First-principles data

| Crystal | Case | Method | Remark | Bader charge on the attacked La atom [e] | net Bader charge on the departing O [e] |
|---|---|---|---|---|---|
| La₂Si₂O₇ in the amorphous state | reaction La-O + H2 → La-H + H-O of one molecule with one La-O bond, one typical bond of length 2.64 Å, attacked La linked to 8 O, leaving O linked to 1 Si and 3 La making 94°, 98° and 113° with the bond, clean site before exposure | r²SCAN+rVV10 | a learned potential made the glass | 2.22 | -1.56 |
| La₂O₃ in the amorphous state | reaction La-O + HBr → La-Br + H-O of one molecule with one La-O bond, at one 2.36 Å bond picked for a low product, with the attacked La bonded to 6 O, and the leaving O to 3 La at angles of 105° and 114° to the bond, before the molecule comes | r²SCAN+rVV10 | a learned potential made the glass | 2.12 | -1.36 |